r²SCAN with HSE06 band edges gives the Pt interstitial in cubic strontium titanium trioxide (remark: a lower state may be missing; a further charge may be stable) a most positive stable charge state of 4 e and a lower limit of the stable charge states of 0.00 e. DD-RSH-CAM predicts that a C-for-Mg substitution in MgSe8Zn7 (F-43m) (an ordered alloy) (remark: a further charge may be stable) has a most positive stable charge state of 2 e and a lower limit of the stable charge states of 0.00 e.